Calculated properties

At the RPBE on rescaled r2SCAN geometries level, the F-O complex (off-center substitutional F at the Ru site, interstitial O) in elemental ruthenium (Ru) (P6₃/mmc) (supercell: 96 sites, separation: 2.15 Å, shared host neighbors: none, Ru neighbors: 3 for F, 3 for O) (remark: not checked against measurements; may include binding to the vacancy beside F; the interaction reaches far, so further shells and periodic images may matter) shows an Eb (positive if bound) of 2.048 eV.
At the r²SCAN level, the Ru-F complex (substitutional Ru and off-center substitutional F on two Mo sites) in molybdenum (Mo) (Im3̄m) (108-site cell, d_pair = 3.45 Å, site-to-site distance 2.73 Å, no host neighbors in common, CN(F–Mo) = 5) (remark: this method missed its lab check on indium's pairs in Cu and Ag; may include binding to the vacancy beside F) shows an Eb (positive if bound) of 0.423 eV.
According to r²SCAN, the substitutional Mo-Mo pair on Cu sites in copper (Cu) (Fm3̄m) (108-site cell, d_pair = 3.65 Å, site-to-site distance 3.57 Å, 4 host neighbors in common) (remark: this method missed its lab check on indium's pairs in Cu and Ag; the interaction reaches far, so further shells and periodic images may matter) has an Eb (positive if bound) of 0.125 eV.